DFT results

Q: What does r2SCAN+SOC give for a Sr2NbN3(001) slab (C2/c, monoclinic) (6.2 Å film) (remark: doubtful: it includes the strain energy of another functional's geometry)?
A: The surface energy is 0.98 J/m².

Task: estimate the PET-MAD-S 1.6 (machine-learned potential) result for an ordered AgTe0.5S0.5(110) slab (Cmc21, orthorhombic) (4.1 Å film).
Answer: surface energy 0.24 J/m²

Task: estimate the r2SCAN+D3(BJ)-ATM result for the (10-10) surface of CdZn2Se3 (P31m) (6.1 Å film).
Answer: surface energy 0.47 J/m²

Q: What does MEAM (force field) give for the (101) surface of PdNi4 (I4/mmm) (10.1 Å film)?
A: The surface energy is 1.93 J/m².

Task: estimate the r²SCAN result for a SnSi3CGe3(11-20) slab (R3m, rhombohedral) (5.7 Å film).
Answer: surface energy 1.26 J/m²

Task: estimate the r2SCAN+D3(BJ) result for the (100) surface of BaIrSnGe (P4/nmm) (8.4 Å film).
Answer: surface energy 0.83 J/m²

Task: estimate the r²SCAN result for the (110) surface of Nb5Te4 (I4/m) (21.8 Å film).
Answer: surface energy 0.38 J/m²

Task: estimate the HSE result for the (100) surface of Zr3TiN4 (I4/mmm) (4.5 Å film) (remark: doubtful: it includes the strain energy of another functional's geometry).
Answer: surface energy 1.52 J/m²

Task: estimate the r²SCAN result for an Y3PtPd2Sn3(10-10) slab (P-62m, hexagonal) (12.9 Å film).
Answer: surface energy 1.34 J/m²

Task: estimate the MACE-MPA-0 (machine-learned potential) result for a CaLa2Cu2O6(101) slab (I4/mmm, tetragonal) (11.1 Å film).
Answer: surface energy 0.73 J/m²

Task: estimate the MS1 result for a MgNbOsGa(110) slab (F-43m, cubic) (6.6 Å film) (remark: doubtful: it includes the strain energy of another functional's geometry).
Answer: surface energy 2.03 J/m²

Q: What does r2SCAN+SOC give for a Pt2Cu(001) slab (I4/mmm, tetragonal) (22.3 Å film)?
A: The surface energy is 2.03 J/m².